Simulation summary

* adsorbed Al atom on the Al termination of D0_22-ordered Al3Hf(101), non-reconstructed surface, lowest-γ termination: r2SCAN (remark: not checked against measurements) effective attempt frequency ν* (Vineyard) for migration across [010] 130 THz, absolute value of the imaginary vibrational frequency at the transition state, across [010] 2.5 THz
* single Si vacancy at the Si-terminated (130) surface of C49 ZrSi2, non-reconstructed surface, lowest-γ termination: r2SCAN (remark: not checked against measurements; a lower path may exist; this ideal face wouldn't be stable in equilibrium) effective attempt frequency ν* (Vineyard) for migration across [001] 63 THz, absolute value of the imaginary vibrational frequency at the transition state, across [001] 4.0 THz
* Al adatom on the Al/Zr-terminated (111) surface of Cu3Au-type Al3Zr, ideal truncation of the bulk crystal: r2SCAN (remark: not checked against measurements; uses lower magnetic states in which it wasn't relaxed) HTST prefactor 14 THz, imaginary-mode frequency magnitude νi at the TS 1.3 THz
* Si vacancy on Rh-terminated Pnma Rh2Si(100), non-reconstructed surface, lowest-γ termination: r2SCAN (remark: not checked against measurements) effective attempt frequency ν* (Vineyard) for migration across [010] 140 THz, absolute value of the imaginary vibrational frequency at the transition state, across [010] 1.7 THz
* surface vacancy in fcc Ir(111), ideal truncation of the bulk crystal: r2SCAN (remark: not checked against measurements) HTST prefactor 57 THz, imaginary-mode frequency magnitude νi at the TS 2.8 THz
* surface vacancy in fcc Al(110), ideal truncation of the bulk crystal: r2SCAN (remark: not checked against measurements; this ideal face wouldn't be stable in equilibrium) effective attempt frequency ν* (Vineyard) for migration across [-110] 24 THz, absolute value of the imaginary vibrational frequency at the transition state, across [-110] 2.4 THz
* Ru(ads) on the CsCl-type RuSi(210) surface (Si termination), non-reconstructed surface, lowest-γ termination: r2SCAN (remark: not checked against measurements; uses lower magnetic states in which it wasn't relaxed; this ideal face wouldn't be stable in equilibrium) hop-rate prefactor along [001] (Vineyard, harmonic approximation) 8.1 THz, unstable-mode frequency at the saddle point, [001] hop (magnitude) 2.0 THz
* Au vacancy on Al-terminated P21/m AuAl(001), ideally cut from the bulk at the most stable terminating plane, unit-cell β of 92°: r2SCAN (remark: not checked against measurements; its lowest form is Au vacancy plus Al on Au's site plus Au on Al's site; a lower path may exist; may depend on the cell's size; may not be converged with the cell's size; this ideal face wouldn't be stable in equilibrium) effective attempt frequency ν* (Vineyard) for migration across [010] 83 THz, absolute value of the imaginary vibrational frequency at the transition state, across [010] 0.7 THz
* Os vacancy on the Al-terminated (100) surface of CsCl-type OsAl, non-reconstructed surface, lowest-γ termination: r2SCAN (remark: not checked against measurements; uses lower magnetic states in which it wasn't relaxed) HTST prefactor 34 THz, imaginary-mode frequency magnitude νi at the TS 3.5 THz
* Al8Mo3 (space group C2/m, #12), Al–vacancy pair on the Mo sublattice, beta = 101°: r2SCAN (remark: not checked against measurements; a lower path may exist; uses lower magnetic states in which it wasn't relaxed; an unusually large prefactor, for which the harmonic approximation is untested) Vineyard attempt frequency along a 13000 THz
* Rh(ads) on the MnP-type RhSi(011) surface (Si termination), non-reconstructed surface, lowest-γ termination: r2SCAN (remark: not checked against measurements; may include the magnetism of the slab's underside; uses lower magnetic states in which it wasn't relaxed) hop-rate prefactor along [100] (Vineyard, harmonic approximation) 3.4 THz, unstable-mode frequency at the saddle point, [100] hop (magnitude) 2.5 THz
* the Al vacancy on Al/Cu-terminated C2/m CuAl(001), ideal cut, lowest-energy termination, cell with β = 125°: r2SCAN (remark: not checked against measurements; its lowest form is Cu vacancy plus Cu on Al's site; a lower path may exist; an unusually large prefactor, for which the harmonic approximation is untested) effective attempt frequency ν* (Vineyard) for migration across [0-10] 2400 THz
* Lu atom adsorbed on the Al/Lu-terminated (100) surface of L1_2 Al3Lu, non-reconstructed surface, lowest-γ termination: r2SCAN (remark: not checked against measurements; uses lower magnetic states in which it wasn't relaxed) HTST prefactor 0.46 THz, imaginary-mode frequency magnitude νi at the TS 0.8 THz
* the Ni vacancy on Si-terminated fluorite NiSi2(111), ideal cut, lowest-energy termination: r2SCAN (remark: not checked against measurements; a lower path may exist; a lower form of the defect may exist; this ideal face wouldn't be stable in equilibrium) HTST prefactor 86 THz, imaginary-mode frequency magnitude νi at the TS 3.3 THz
* Mo vacancy on Mo/Si-terminated A15 Mo3Si(100), non-reconstructed surface, lowest-γ termination: r2SCAN (remark: not checked against measurements) Vineyard attempt frequency (along the slower of two perpendicular surface axes) 20 THz, magnitude of the saddle's imaginary frequency (along the slower of two perpendicular surface axes) 3.0 THz
* Pd2Si (space group P-62m, #189), Si_i: r2SCAN (remark: not checked against measurements; the vibrations may not be converged with the k-points; a lower path may exist; the crystal distorts easily, so it may depend on the cell; may be far off, as the crystal is nearly unstable; an unusually large prefactor, for which the harmonic approximation is untested) Vineyard attempt frequency in the basal plane 84000 THz
* the Al vacancy on Ca-terminated C15 Al2Ca(100), ideal cut, lowest-energy termination: r2SCAN (remark: not checked against measurements; its lowest form is Ca vacancy plus Ca on Al's site; uses lower magnetic states in which it wasn't relaxed; this ideal face wouldn't be stable in equilibrium) Vineyard attempt frequency (along the faster of two perpendicular surface axes) 190 THz, magnitude of the saddle's imaginary frequency (along the faster of two perpendicular surface axes) 2.8 THz
* the Si vacancy on Sc/Si-terminated CrB-type ScSi(001), ideal cut: r2SCAN (remark: not checked against measurements; may include the magnetism of the slab's underside; uses lower magnetic states in which it wasn't relaxed) hop-rate prefactor along [100] (Vineyard, harmonic approximation) 52 THz, unstable-mode frequency at the saddle point, [100] hop (magnitude) 2.4 THz
* the Si adatom on Si-terminated MnP-type IrSi(011), ideal cut, lowest-energy termination: r2SCAN (remark: not checked against measurements; the perfect crystal would probably distort at 0 K; the crystal distorts easily, so it may depend on the cell) hop-rate prefactor along [100] (Vineyard, harmonic approximation) 1.5 THz, unstable-mode frequency at the saddle point, [100] hop (magnitude) 3.1 THz
* adatom of silicon on the Si–Ti-terminated (001) facet of TiSi in the FeB structure, non-reconstructed surface, lowest-γ termination: r2SCAN (remark: not checked against measurements; this ideal face wouldn't be stable in equilibrium) effective attempt frequency ν* (Vineyard) for migration across [010] 13 THz, absolute value of the imaginary vibrational frequency at the transition state, across [010] 3.5 THz
* Si adatom on Ni-terminated δ-Ni2Si(100), non-reconstructed surface, lowest-γ termination: r2SCAN (remark: not checked against measurements) hop-rate prefactor along [010] (Vineyard, harmonic approximation) 2.7 THz, unstable-mode frequency at the saddle point, [010] hop (magnitude) 1.3 THz
* the Si adatom on Si/Ti-terminated C54 TiSi2(100), ideal cut, with a the shortest axis and c the longest: r2SCAN (remark: not checked against measurements; a lower path may exist; this ideal face wouldn't be stable in equilibrium; the path runs obliquely to this direction) effective attempt frequency ν* (Vineyard) for migration across [0-11] 33 THz, absolute value of the imaginary vibrational frequency at the transition state, across [0-11] 1.9 THz
* Al vacancy on Al/Ta-terminated D022 Al3Ta(112), ideal truncation of the bulk crystal: r2SCAN (remark: not checked against measurements; its lowest form is Ta vacancy plus Ta on Al's site) effective attempt frequency ν* (Vineyard) for migration across [11-1] 15 THz, absolute value of the imaginary vibrational frequency at the transition state, across [11-1] 4.0 THz
* Ni adatom on the mixed Al/Ni-terminated NiAl(211) surface (CsCl structure), ideal truncation of the bulk crystal: r2SCAN (remark: not checked against measurements; its lowest form is Ni on Al's site plus Al adatom; uses lower magnetic states in which it wasn't relaxed) hop-rate prefactor along [01-1] (Vineyard, harmonic approximation) 13 THz, unstable-mode frequency at the saddle point, [01-1] hop (magnitude) 0.8 THz
* Al vacancy on the Al-terminated (110) surface of D0_22 Al3Nb, non-reconstructed surface, lowest-γ termination: r2SCAN (remark: not checked against measurements) effective attempt frequency ν* (Vineyard) for migration across [-110] 17 THz, absolute value of the imaginary vibrational frequency at the transition state, across [-110] 2.5 THz